Computed values

Q: What does DFT-r2SCAN give for the (001) surface plane of LiCaAs (No. 129) (thickness t = 13.7 Å)?
A: The valence band maximum below the vacuum level is 2.68 eV.

Q: What does optB88-vdW give for a two-dimensional structure of SnHfSe3 (No. 11) (2L)?
A: The valence band maximum below the vacuum level is 5.26 eV.